Simulation summary

orthorhombic NiSi₂P₃ (space group Imm2, no. 44)
functional: PBEsol
density of states within about 0.2 eV of the Fermi level: 0.232 states/eV per atom

orthorhombic IrF₄ (space group Fdd2, no. 43), under 2.5 GPa
functional: LDA
density of states within about 0.2 eV of the Fermi level: 0.735 states/eV per atom
spin polarisation near the Fermi level: -80.60 %

tetragonal CdPt₃Mg₄ (space group P4/mmm, no. 123)
functional: AM05
density of states within about 0.2 eV of the Fermi level: 0.317 states/eV per atom

Na2Ga2GeSn (space group P-6m2)
functional: PBEsol+SOC
remark: doubtful
density of states within about 0.2 eV of the Fermi level: 0.333 states/eV per atom